Calculations on silicon–hydrogen bond scission in SiHF2-H on reaction with OH⁻ under aqueous conditions (plus 3 explicit H2O, etchant conc. 1 M, proceeding associatively on a path other than the lowest found) with DLPNO-CCSD(T)/CBS//B3LYP-D4 plus ωB97M-V/SMD solvation (remark: this method missed its lab check; rough, as a constrained structure stands in for a saddle) yield a Gibbs energy barrier at 25 °C (largest rise from the reactants or any minimum reached first) of 93.6 kJ/mol.

With r2SCAN-D4//PBE0-D3(BJ), we obtain for the gas-phase reaction AlMe2(SiH3) → AlMe(SiH3) + Me (remark: not checked against measurements) a bond dissociation enthalpy at 298 K of 311.8 kJ/mol.